Computed values

When Sc4TiVNi6 (C2/m) (at 15 GPa) is calculated with r2SCAN+rVV10, the volume per atom is 13.3 Å3/atom.
When Sr4Au2N (I4/mmm) is calculated with r2SCAN meta-GGA, the volume per atom is 29.5 Å3/atom.
When Zr4CN3 (Cmmm) is calculated with PET-OMAD-S (machine-learned potential), the volume per atom is 12.0 Å3/atom.
When CaSn₂Te₃ (P3̄m1) is calculated with DFT (PBEsol), the volume per atom is 31.6 Å3/atom.
When AuGaMg₂Se₄ (I4̄2m) (at 2 GPa) is calculated with MN15, the volume per atom is 24.5 Å3/atom.
We ran r2SCAN+rVV10 on GaInS₂Se (Cmc2₁) ([010] axis strained uniaxially by -2.25%) and found that its volume per atom is 23.0 Å3/atom.
We ran MACE-MPA-0 (machine-learned potential) on Ag₂CTi₂ (R3̄m) and found that its volume per atom is 15.1 Å3/atom.
We ran PET-OMAD-S (machine-learned potential) on AlN₂Sc (P4/nmm) (at 1.5 GPa) and found that its volume per atom is 9.8 Å3/atom.
We ran r2SCAN+D3(BJ) on Hf₂PdSi₂ (Immm) and found that its volume per atom is 16.2 Å3/atom.
When SrPtO3 (Imma) (+1% biaxial strain in the (100) plane) is calculated with HSE06 hybrid DFT, the volume per atom is 12.4 Å3/atom.
When SbScY (P4/nmm) is calculated with HSE06 hybrid DFT, the volume per atom is 25.5 Å3/atom.
We ran DFT (PBEsol) on GdO₄Sb (P2/c) and found that its volume per atom is 12.8 Å3/atom.
We ran PET-OMAD-S (machine-learned potential) on AgAl₂CuS₄ (I4̄2m) and found that its volume per atom is 19.3 Å3/atom.
When Al₄Se₂SiSn (I4̄) is calculated with DFT (PBEsol), the volume per atom is 24.9 Å3/atom.
We ran SevenNet-0 (machine-learned potential) on AuGe₂K (P4/mmm) and found that its volume per atom is 40.5 Å3/atom.
We ran Stillinger-Weber (force field) on Hg₃Se₂Te (Imm2) and found that its volume per atom is 29.9 Å3/atom.